DFT results

Sr2Ge3O8 (C2/m) by r2SCAN -> Sr-projected ⟨ω_ph⟩ 155 cm^-1, Ge-projected ⟨ω_ph⟩ 271 cm^-1, O-projected ⟨ω_ph⟩ 468 cm^-1
BaLa2MnS5 (I4/mcm) by r2SCAN -> Ba-projected ⟨ω_ph⟩ 69 cm^-1, La-projected ⟨ω_ph⟩ 107 cm^-1, Mn-projected ⟨ω_ph⟩ 186 cm^-1, S-projected ⟨ω_ph⟩ 203 cm^-1
C2H5Cl3O (Pca21) by r2SCAN+rVV10 -> C-projected ⟨ω_ph⟩ 693 cm^-1, H-projected ⟨ω_ph⟩ 1688 cm^-1, O-projected ⟨ω_ph⟩ 447 cm^-1, Cl-projected ⟨ω_ph⟩ 178 cm^-1
SrCr2As2 (I4/mmm) by r2SCAN -> Sr-projected ⟨ω_ph⟩ 98 cm^-1, Cr-projected ⟨ω_ph⟩ 188 cm^-1, As-projected ⟨ω_ph⟩ 154 cm^-1